Calculated properties

Mo4Sr3BaO12 (space group P4/nmm) | r2SCAN+U | electron effective mass 4.20 m_0
C12H12Br3N2Sb (space group P-1) | r2SCAN+rVV10 | electron effective mass 2.20 m_0
TiICl2 (space group Amm2) | r2SCAN+U+rVV10 | electron effective mass 9.30 m_0
C15H16O2S (space group P-1) | r2SCAN+rVV10 | electron effective mass 5.00 m_0
IrCuSiS4 (space group Imma) | r²SCAN | electron effective mass 0.49 m_0
InAlCl6 (space group C2) | r2SCAN+rVV10 | electron effective mass 1.20 m_0
Ca2SeS (space group P4/mmm) | r²SCAN | electron effective mass 0.42 m_0
Gd2PoS2 (space group P-3m1) | r2SCAN+rVV10 | electron effective mass 1.00 m_0
C8H4N16O2 (space group P21/c) | r2SCAN+rVV10 | electron effective mass 28.00 m_0
AgCs5O2Te (space group P4/mmm) | r2SCAN+rVV10 | electron effective mass 1.10 m_0
WMo2Te6 (space group P-6m2) | r2SCAN+rVV10 | electron effective mass 0.61 m_0
Mg2Rb3Br2Cl5 (space group I4/mmm) | r2SCAN+rVV10 | electron effective mass 0.42 m_0
NbYBa2O6 (space group Pn-3) | r²SCAN | electron effective mass 0.79 m_0
LaKGeSe4 (space group P2_1) | r2SCAN+rVV10 | electron effective mass 0.99 m_0
KYCuBr5 (space group C2/c) | r2SCAN+rVV10 | electron effective mass 1.00 m_0
AuAsSe4 (space group P-1) | r2SCAN+rVV10 | electron effective mass 0.67 m_0
Be2TlRbF6 (space group Imma) | r²SCAN | electron effective mass 0.90 m_0
K2GeSe3 (space group C2/m) | r2SCAN+rVV10 | electron effective mass 0.87 m_0
Tb2Ti2O5S2 (space group I4/mmm) | r²SCAN | electron effective mass 0.92 m_0
CuSr2O2IBr (space group I4mm) | r2SCAN+rVV10 | electron effective mass 1.10 m_0
Y3AgSiSe7 (space group P63) | r²SCAN | electron effective mass 0.95 m_0
Cr2OCl2 (space group Fddd) | r2SCAN+U | electron effective mass 3.50 m_0
Se (space group C222_1) | r2SCAN+rVV10 | electron effective mass 0.89 m_0
Hf5SrBa4O15 (space group R-3m) | r²SCAN | electron effective mass 0.52 m_0
PdCdKCl6 (space group C2) | r2SCAN+rVV10 | electron effective mass 17.00 m_0
ZnMg3Se4 (space group P-43m) | r2SCAN+rVV10 | electron effective mass 0.20 m_0
PuBeLaN3 (space group P-1) | r²SCAN | electron effective mass 1.60 m_0
Cs2N3Cl (space group P4/mbm) | r2SCAN+rVV10 | electron effective mass 0.73 m_0
D03 GaV3 | r²SCAN | electron effective mass 0.36 m_0
Bi2Te3 (space group Fmm2) | r2SCAN+rVV10 | electron effective mass 0.14 m_0 [experiment: Bi2Te3 (tetradymite, R-3m): electron mass 0.58 m_e (density-of-states)]
CsNaSiS3 (space group P-1) | r2SCAN+rVV10 | electron effective mass 2.10 m_0
BiSmNa2S4 (space group P2/m) | r²SCAN | electron effective mass 0.42 m_0